PF adsorbed on the Rh(211) surface
functional: r2SCAN+rVV10//rev-vdW-DF2
remark: the same calculation in rev-vdW-DF2 missed its lab check; the slab's lower magnetic state isn't used
formation energy relative to HF(g), PH3(g) and H2(g): -3.74 eV

interstitial molecular O2 in amorphous In-Ga-Zn-O with In:Ga:Zn of 4:1:1, site beside a cavity, triplet O2 when q = 0, no metal–O bond at either end, n-type limit with EF at the CBM, vs. O2 gas
functional: DD-PBE0
remark: a learned potential made the glass; not checked against measurements, and a related check on crystals missed; without dispersion; one site in one model
formation energy in charge state 0: 1.16 eV
formation energy in charge state -1: 0.43 eV
formation energy in charge state -2: -0.58 eV

interstitial O in amorphous In-Ga-Zn oxide (In:Ga:Zn = 1:4:1), at a site where it rests at charge 0 as a peroxide ion, with O bonded to Ga at 1.92 Å, Ga at 1.95 Å, and O bonded to Zn at 2.07 Å, In at 2.25 Å, Fermi level at the conduction band minimum, against ½O2
functional: DD-PBE0
remark: a learned potential made the glass; not checked against measurements, and a related check on crystals missed; a single hole may be bound too weakly; one site in one model
formation energy in charge state -1: -1.05 eV

(CH3)3CNH on the Si-terminated (110) surface of Mo3Si
functional: RPBE//rev-vdW-DF2
remark: the same calculation in rev-vdW-DF2 missed its lab check
formation energy relative to CH4(g), NH3(g) and H2(g): 3.23 eV

MoCp(CO) adsorbed on Mo(111)
functional: RPBE//rev-vdW-DF2
remark: the same calculation in rev-vdW-DF2 missed its lab check
formation energy relative to Mo(s), CH4(g), H2O(g) and H2(g): 6.77 eV

Ru(CO)2 adsorbed on the Ru(10-15) surface
functional: optB88-vdW//rev-vdW-DF2
remark: the same calculation in rev-vdW-DF2 missed its lab check
formation energy relative to Ru(s), CH4(g), H2O(g) and H2(g): 1.76 eV

N on O's site in amorphous In-Zn oxide (In:Zn = 1:3), at an O site originally bonded to Zn at 1.98 Å, Zn at 2.03 Å, Zn at 2.04 Å, In at 2.06 Å, Fermi level at the conduction band minimum, against ½N2 and ½O2
functional: HSE06
remark: a learned potential made the glass; not checked against measurements, and a related check on crystals missed; one site in one model
formation energy in charge state +1: 5.26 eV
formation energy in charge state -1: 4.21 eV

SiH2N(CH3)2 on the Si/Ti-terminated (0001) surface of Ti5Si3
functional: RPBE//rev-vdW-DF2
remark: the same calculation in rev-vdW-DF2 missed its lab check; the program warned about an electronic state
formation energy w.r.t. CH4(g) + NH3(g) + SiH4(g) + H2(g): 0.41 eV

SiCl2I on (131)-oriented C54 TiSi2 with a mixed Si/Ti terminating layer (crystal axes chosen so that a < b < c)
functional: RPBE//rev-vdW-DF2
remark: the same calculation in rev-vdW-DF2 missed its lab check
formation energy w.r.t. HCl(g) + SiH4(g) + HI(g) + H2(g): -3.30 eV

CNH2 adsorbate on IrSi(011) with Si termination, indexed with axes b < a < c
functional: rev-vdW-DF2
remark: this method missed its lab check
formation energy relative to CH4(g), NH3(g) and H2(g): 1.42 eV

Al(CH3CH(CH2)CH3)3Cl(ads) on aluminum/scandium-terminated Al3Sc(111)
functional: rev-vdW-DF2
remark: this method missed its lab check
formation energy relative to Al(s), CH4(g), HCl(g) and H2(g): 4.91 eV

atomic C adsorbed on Al-terminated θ-CuAl2(001)
functional: r2SCAN+rVV10//rev-vdW-DF2
remark: the same calculation in rev-vdW-DF2 missed its lab check
reaction energy of formation from gaseous CH4 and gaseous H2: 2.20 eV

atomic C adsorbed on Al/Ir-terminated IrAl(110)
functional: optB88-vdW//rev-vdW-DF2
remark: the same calculation in rev-vdW-DF2 missed its lab check
reaction energy of formation from gaseous CH4 and gaseous H2: 2.44 eV

surface monovacancy on fcc Cu(110), ideal bulk-truncated surface
functional: RPBE
remark: not checked against measurements
bulk-referenced formation energy: 0.27 eV

SiN(CH3)2 on the Si-terminated (10-12) surface of NbSi2
functional: r2SCAN+rVV10//rev-vdW-DF2
remark: the same calculation in rev-vdW-DF2 missed its lab check
formation energy w.r.t. CH4(g) + NH3(g) + SiH4(g) + H2(g): 0.64 eV

SiH3SiHSiH3 adsorbate on PtSi(011) with Si termination, indexed with axes b < a < c
functional: optB88-vdW//rev-vdW-DF2
remark: the same calculation in rev-vdW-DF2 missed its lab check
reaction energy of formation from gaseous SiH4 and gaseous H2: -1.18 eV

interstitial molecular O2 in amorphous In-Ga-Zn-O with In:Ga:Zn of 2:1:2, located by a void, where at net charge 0 it sits as triplet molecular O2, one end forming a 2.45 Å Zn–O bond and the other O free of metal bonds, electron chemical potential at the CBM, referred to gaseous O2
functional: r²SCAN
remark: a learned potential made the glass; not checked against measurements, and a related check on crystals missed; without dispersion; one site in one model; includes a lasting rearrangement of the glass
formation energy in charge state 0: 1.03 eV

H_i near the a-HfO2/a-In2O3 interface, 6.8 Å inside a-In2O3 from interface 2, coordinated by 1 O (q = +1) or 2 In (q = -1), EF = EV of a-In2O3, H2 molecule reference
functional: HSE06
remark: one site in one model; not converged with the cell's size; not checked against measurements
defect formation energy in charge state 0: 2.48 eV

O vacancy binding two H atoms in amorphous In-Ga-Zn-O (In:Ga:Zn = 5:1:3), averaged over sites, EF = CBM, ½O2 and ½H2 references
functional: r²SCAN
remark: a learned potential made the glass; not checked against measurements
formation energy in charge state +2: 1.56 eV
formation energy in charge state 0: 3.77 eV

MoCl adsorbed on (112)-oriented, Si-terminated tetragonal MoSi2 after predeposition of 7.3 Si atoms per nm², surface cell area 1.24 nm²
functional: r2SCAN+rVV10//rev-vdW-DF2
remark: the same calculation in rev-vdW-DF2 missed its lab check on clean surfaces; the surface itself rearranges; the layer rearranges into a higher form than its reference, and a lower one may exist; the search may have missed a lower arrangement of the layer
formation energy with Mo(s), HCl(g) and H2(g) as reference states: -1.69 eV
adsorption energy difference from the bare surface (positive if weaker): -0.09 eV

BHF adsorbed on the Ir(111) surface
functional: rev-vdW-DF2
remark: this method missed its lab check
formation energy relative to BH3(g), HF(g) and H2(g): -2.44 eV

SiCH3 on Si-precovered (16.1 nm⁻²), Si-terminated CoSi2(111), surface cell area 1.12 nm²
functional: RPBE//rev-vdW-DF2
remark: the same calculation in rev-vdW-DF2 missed its lab check on clean surfaces
formation energy relative to CH4(g), SiH4(g) and H2(g): 0.59 eV
adsorption energy difference from the bare surface (positive if weaker): 0.82 eV

Cl at an interstitial site in low-density amorphous InGaZnO4, ρ = 5.24 g cm⁻³, site with chloride when q = -1, Cl–Zn bond lengths 2.37 and 2.53 Å, n-type limit with EF at the CBM, vs. 1/2 Cl2
functional: HSE06
remark: a learned potential made the glass; not checked against measurements; one site in one model
formation energy in charge state -1: -1.99 eV

Al(EtCp)Cl adsorbed on Al/Co-terminated CoAl(110)
functional: rev-vdW-DF2
remark: this method missed its lab check
formation energy relative to Al(s), CH4(g), HCl(g) and H2(g): 2.88 eV